Simulation summary

When a slab model of the monoclinic ZrO2 (-101) surface (P21/c, free-standing, 4 cation layers) (before adsorption) is calculated with r²SCAN+rVV10 (remark: not checked against measurements; the film left that phase as it relaxed, and what it became depends on the search), the mean d(M–O_2c) at the surface is 2.01 Å, the Bader partial charge averaged over surface oxygen atoms bridging 2 cations is -1.30 e, the mean d(M–O_3c) at the surface is 2.12 Å and the Bader partial charge averaged over surface oxygen atoms bridging 3 cations is -1.30 e.
When an isolated slab with 12 metal-atom layers built from bulk ferroelectric Pca21 Hf0.5Zr0.5O2 in the (001) orientation (polar axis along c, alternating Hf and Zr planes, 1 OH⁻ adsorbed on the positive surface and 1 H⁺ on the negative surface per 26 Å² cell) is calculated with r²SCAN+rVV10 (remark: not checked against measurements), the average bond length of 2-fold coordinated O at the negative polar surface is 2.01 Å, the average net Bader charge of O with 2 cation neighbors at the P− surface is -1.24 e, the average bond length of 3-fold coordinated O at the negative polar surface is 2.17 Å, the average net Bader charge of O with 3 cation neighbors at the P− surface is -1.35 e, the d_avg(OH–cation) for 2-fold coordination at the negative polar surface is 2.18 Å and the mean q_Bader of OH bound to 2 cations (P− surface) is -0.68 e.
We ran r²SCAN+rVV10 on a slab model of the monoclinic HfO2 (-111) surface (P21/c, free-standing, 3 cation layers) (in-plane lattice: relaxed, reference area: as cut, surfaces: bare) (remark: not checked against measurements) and found that its mean d(M–O_2c) at the surface is 1.96 Å, its Bader partial charge averaged over surface oxygen atoms bridging 2 cations is -1.21 e, its mean d(M–O_3c) at the surface is 2.11 Å, its Bader partial charge averaged over surface oxygen atoms bridging 3 cations is -1.32 e, its mean d(M–O_4c) at the surface is 2.17 Å and its Bader partial charge averaged over surface oxygen atoms bridging 4 cations is -1.35 e.